First-principles data

At the RPBE + Boltzmann transport with electron-phonon scattering level, CsCl-type MgRh (No. 221) (remark: the same calculation in r2SCAN missed its lab check) shows a phonon-limited electrical resistivity at 295 K of 5.00 μΩ-cm and a λ<sub>mfp</sub> at 295 K, from ρλ/ρ<sub>e</sub>-ph of 16.1 nm.
At the transition-state theory on rev-vdW-DF2//r2SCAN+rVV10 level, the reaction AsH2C(CH3)3(g) → AsHC(CH3)3* + H* (dissociative adsorption) at the two atoms of one dimer (bare Si and bare Si) on clean Si(001) 2×1 (2.36 nm² surface cell) (remark: r2SCAN+rVV10 missed its lab check on barriers) shows a lg(k/s⁻¹), adsorbed state → TS, at 400 °C of 9.5, a lg(k/s⁻¹), adsorbed state → TS, at 600 °C of 10.3, a lg(k/s⁻¹), adsorbed state → TS, at 800 °C of 10.8 and a lg(k/s⁻¹), adsorbed state → TS, at 1000 °C of 11.1.
At the scalar-relativistic ωB97M-V level, a single gas-phase pair of neutral H and Sr atoms (lowest-lying state found, measured from the free-atom dissociation limit) (remark: not checked against measurements) shows a pair interaction energy at an interatomic distance of 0.6 Å of 65.76 eV, a pair interaction energy at an interatomic distance of 0.7 Å of 41.10 eV, a pair interaction energy at an interatomic distance of 0.8 Å of 26.75 eV, a pair interaction energy at an interatomic distance of 0.9 Å of 17.89 eV, a pair interaction energy at an interatomic distance of 1 Å of 12.04 eV and a pair interaction energy at an interatomic distance of 1.1 Å of 8.057 eV.
According to PBE0-D3(BJ)/SMD//B3LYP-D4, the rupture of the Si–Si bond in Si(SiH<sub>3</sub>)<sub>2</sub>(OH)-SiH<sub>3</sub> (a cluster representing silicon) by hydrolysis in aqueous medium with HF as promoter (explicit solvation by 3 further H2O, 1 mol dm⁻³ etchant, by an associative mechanism) (remark: this method missed its lab check) has a free energy of activation ΔG<sub>act</sub> (25 °C, max. rise from reactants or any prior minimum) of 126.8 kJ/mol and a log10 k (Eyring, per bond, k in s⁻¹, 25 °C, 1 M etchant) of -9.4.
At the r2SCAN meta-GGA level, grain boundary diffusion of Cd along the Σ5 (210)[001] symmetric tilt grain boundary in fcc Cu (remark: this method missed its lab check; may depend on the cell's width) shows an activation energy in the easiest direction minus the bulk value of -0.33 eV and a Q<sub>gb</sub>,min − Q<sub>bulk</sub> + E<sub>seg</sub> of -1.18 eV.
At the r2SCAN ΔSCF on r2SCAN+rVV10 geometries level, an O atom (bonded to C and Al, and to Hf of the surface) of intact adsorbed AlMe2(OiPr) on hydroxylated (-111) face of monoclinic-phase HfO<sub>2</sub> bearing 2.3 terminal and 2.3 bridging OH groups per square nanometer (surface coverage 0.76 nm⁻²) (remark: its lab check passed, but had no case like this) shows an O 1s binding energy (referenced to the vacuum level of the adsorbate-free surface, calibrated to one measured line) of 536.35 eV, an O 1s BE shift from the substrate signal of 1.15 eV, an initial-state contribution to the O 1s core-level shift relative to the substrate peak of 0.38 eV and a final-state (screening) contribution to the O 1s binding energy shift from the substrate line of 0.77 eV.
At the DFT (PBEsol) level, the band of the N-H stretch of weakly hydrogen-bonded NH bonded to two Si (one mode per cell) at the reacting site before the step N-HfCl3* + NH3 → N-HfCl2(NH2)* + HCl (earlier: HfCl4 binds at N-H and loses Cl as HCl) on β-Si<sub>3</sub>N<sub>4</sub>(0001) with surface densities of 6.0 nm⁻² for NH<sub>2</sub> and 6.0 nm⁻² for NH (cell area 1.5 nm²) (remark: such values missed their lab check in r2SCAN+rVV10) shows a harmonic vibrational frequency of 3158 cm^-1.
At the ωB97X-D3(BJ) level, gaseous CoCl2(OMe2)⁺ (quintet, cation of: dichloro(dimethyl ether)cobalt) shows a zero-point energy of 2.320 eV.
According to HISS, Be on In's site in bixbyite In2O3 (Ia-3) (on the In site with 6 O neighbours at a mean 2.19 Å, net spin 2 μB at charge +1 and 1 μB at charge 0) (remark: the same atoms are lower as another defect; the host also self-traps holes; such values missed their lab check) has an E<sub>em</sub>^vert (h⁺ capture, initial q = 0) of 0.16 eV and a vertical photoionisation energy for hole release from charge state +1 of 2.68 eV.
At the ωB97M-V//ωB97X-D3(BJ) level, the gas-phase dissociative electron attachment e⁻ + SbMe2(NCO) → SbMe(NCO) + CH3⁻ (remark: not checked against measurements) shows a thermodynamic energy threshold E<sub>thr</sub> at 0 K of 2.48 eV.
At the ωB97M-V/SMD//B3LYP-D4 level, the aqueous oxidation of the Si-Si bond of Si(OH)F2-SiH3 (a cluster model of silicon) by H2O2 (3 further explicit waters, etchant at 1 mol/L, multistep oxidation) (remark: this method missed its lab check) shows an electronic energy of the reactant complex relative to the isolated reactants of -36.9 kJ/mol, an electronic energy of TS1 (Si–O bond formation and H transfer) relative to the separated reactants of -14.4 kJ/mol, a relative electronic energy of the adduct intermediate (separated reactants set to zero) of -19.4 kJ/mol, an electronic energy of the second transition state relative to the separated reactants (Si-O forms, Si-Si breaks, O-O breaks and H transfer) of 11.6 kJ/mol and an electronic energy of the product complex relative to the isolated reactants of -582.4 kJ/mol.
According to r2SCAN meta-GGA, a free-standing 0.69 nm thick (100) film of TaAs (tantalum arsenide) (No. 109) (4 atomic layers thick, [010] transport at 300 K, states projected onto atom-centered spheres) (remark: very sensitive to the Fermi level) has a fraction of the ballistic conductance carried by layer 1 from the top (Ta/As) of 30.1 % and a fraction of the ballistic conductance carried by layer 2 from the top (Ta/As) of 19.9 %.
At the transition-state theory on r2SCAN+rVV10 level, the reaction Si-C + HCl → Si-Cl + H-C of one molecule with one Si-C bond in Si<sub>32</sub>C<sub>16</sub>O<sub>48</sub>H<sub>32</sub> model of organosilicate glass (SiCOH) in which one bridge in four is CH<sub>2</sub> (attack on Si bonded to 2 O and 2 C, cleaving one typical 1.85 Å bond to C that carries 2 H and 2 Si, at 110°, 110° and 111° to that bond) (remark: not checked against measurements; the glass is a bond-switching model; may be several orders of magnitude too high; no tunnelling or back reaction) shows a log10(k/s⁻¹) at 25 °C, with the molecule already next to the bond of -23.3 and a log₁₀ of the pseudo-first-order rate constant per bond in s⁻¹, in equilibrium with gas at 1 bar and 25 °C of -23.3.
At the RPBE level, Ti on the Si site at the (101) twin boundary in C54 TiSi<sub>2</sub> (one antisite atom per 0.80 nm², with a the shortest axis and c the longest) (remark: not checked against measurements) shows a ΔW<sub>sep</sub> per antisite atom (Rice-Wang, negative for embrittlement), antisite atom in its lowest-energy site on either fracture surface of -0.74 eV.
According to r2SCAN+rVV10, the reaction B-N + H2O → B-OH + H-N of one molecule with one B-N bond in SiBCN (amorphous, 8 at% H, model formula Si<sub>28</sub>B<sub>24</sub>N<sub>54</sub>C<sub>8</sub>H<sub>10</sub>) (at one 1.46 Å bond picked for a low transition state, with the attacked B bonded to 2 N and 1 C, and the leaving N to 1 B and 2 Si at angles of 109° and 114° to the bond, with the molecule beside it, before it reacts) (remark: the glass is a bond-switching model) has a Bader atomic charge Q of the attacked boron centre of 2.12 e, a partial charge (Bader) on the leaving N of -2.31 e, a net Bader charge on the reacting molecule's O of -1.26 e and a net Bader charge on the transferring H of 0.60 e.
At the rev-vdW-DF2 level, CH<sub>2</sub> on a (2×2)-O overlayer at fcc hollows on Ir(111), θ_O = 1/4 ML (0.98 intact molecules per nm²) (remark: partly dissociated, with a bond stretched by over 18%; at best metastable, as a reacted form is lower in r2SCAN+rVV10) shows a closest bonding distance of adsorbate C to surface Ir of 2.03 Å.